First-principles data

1. bixbyite In2O3 [Ia-3], Zn–C defect pair (Zn_In–C_O): r²SCAN (remark: C_O–Zn_In(+5) may not be converged) (5+/3+) defect level above the top of the valence band 1.02 eV